r²SCAN ΔSCF on r²SCAN+rVV10 geometries run on pristine monoclinic HfO₂(001), Si atom (bonded to 4 O, and to O of the surface) of intact adsorbed Si(OEt)4, coverage 0.95 per nm² (remark: its lab check passed, but had no case like this; the surface is metastable, as it has a lower form; partly dissociated, with a bond stretched by over 18%; at best metastable, as a reacted form is lower) finished: Si 2p3/2 core-level binding energy (CLBE, from the surface's pre-adsorption vacuum level, aligned to one measured peak) = 108.10 eV
HSE06 ΔSCF on r²SCAN+rVV10 geometries run on dimerized (100) face of Si₀.₅Ge₀.₅, each dimer carrying OH on its silicon atom and H on its germanium atom, with the OH groups zigzagging from side to side along the row, surface Si atom (bonded to O and 2 Si, and to I of the adsorbate; 1.6 Å below the adsorbate-free surface's top heavy atom) beside reacted SiH2I2 (split into H2ISi (on Ge) and I (on Si)), coverage 0.82 per nm² (remark: its lab check passed, but had no case like this; one random arrangement of the alloy; other products may be lower) finished: Si 2p3/2 core-level binding energy (CLBE, from the surface's pre-adsorption vacuum level, aligned to one measured peak) = 105.26 eV, Si 2p3/2 CLS relative to the substrate component = 1.52 eV